First-principles data

KCaBiI6 (No. 149), (11-20) slab, 11.8 Å film by GGA-PBEsol → surface formation energy 0.19 J/m²
HfPdCu (I4mm), (110) surface, 9.5 Å film by HISS → near-Fermi-level density of states (DOS, window half-width ≈ 0.2 eV) 0.357 states/eV per atom
TiTaAl (No. 194), (10-10) slab, 11.8 Å film by HSE (remark: doubtful: it includes the strain energy of another functional's geometry) → surface formation energy 2.65 J/m²
ScPt5Zn4 (No. 123), (101) slab, 11.4 Å film by HSE (remark: doubtful: it includes the strain energy of another functional's geometry) → surface formation energy 1.72 J/m²
Ta5Ru, (010) thin film, about 14 Å thick ({110} on the underlying cubic axes) by LDA → WF 4.94 eV
Hf2Zr2NbN5 (I4mm), (110) surface, 4.5 Å film by r²SCAN → WF 2.86 eV
gamma′-GaSe (R-3m), sheet, 2 layers by HSE12s → calculated lowest direct band-gap energy E_dir 2.420 eV [experiment: bulk GaSe (phase not stated): smallest direct gap 2.0 eV (single crystal, 298 K, E0 reflection peak at zone centre, same for both polarizations)]
Pd2SiGeSe6 (No. 8) by LDA (remark: doubtful: it includes the strain energy of another functional's geometry) → energy of mixing ΔE_mix (reference states: PdGeSe3 and PdSiSe3, both in space group C2/m) 1.001 meV/atom
La3Cu (Imm2), (100) surface, 5.4 Å film by r²SCAN → WF 2.99 eV
CsNa2H2F (Immm), neutral H vacancy, 30-atom cell, from the pure elements by LDA (remark: doubtful: it includes the strain energy of another functional's geometry) → defect formation energy 0.88 eV
Ta5Mn4Fe (No. 123) by r²SCAN → C13 139.9 GPa, C33 448.5 GPa, C44 95.60 GPa, largest atomic spin magnetic moment 1.370 μB, polycrystalline Poisson's ratio ν (Hill average) 0.294, vL (polycrystal) 5.384 km/s
NbSn2S6 (P-31m), sheet, 1 layer by r2SCAN+D3(BJ) → calculated E_gap 0.00 eV